DFT results

At the r2SCAN level, a Ga atom (bonded to 5 O; 2.58 Å from the defect) at interstitial H (charge +1; as a hydroxyl; nearest metals Ga at 2.5 Å, Ga at 2.6 Å, Zn at 2.6 Å, In at 2.7 Å and Ga at 2.9 Å) in a-InGaZnO4 (low density, 5.24 g/cc) (remark: such values missed their lab check; a learned potential made the glass; the sign means little, as η is near 1) shows a gallium-71 quadrupolar coupling C_Q of -10.8 MHz and an asymmetry parameter of the nuclear quadrupole interaction of 0.93.